Calculated properties

According to r²SCAN, orthorhombic In2AlGa2As4Bi [C2221] has a ΔH_mix relative to In2Al3As4Bi (I-4m2) and In2Ga3As4Bi (I-4m2) of 8.737 meV per atom.